DFT results

Ag3SeF2 (Immm) | DFT-r2SCAN | formation enthalpy: -0.85 eV per atom